We ran r2SCAN+rVV10 on one H2O molecule on free-standing monolayer h-BN with a triangular nine-atom hole (six B and three N) whose 9 rim atoms each carry one H (remark: the top lies outside the opening, and another way may avoid it) and found that its zero-point correction to the energy relative to the free gas (at the transition state for passing through) is 0.036 eV.